DFT results

When bismuth sesquioxide (Bi2O3) (space group Pm, no. 6) is calculated with r2SCAN meta-GGA, the E(VB) − E(VB−1) is 0.75 eV.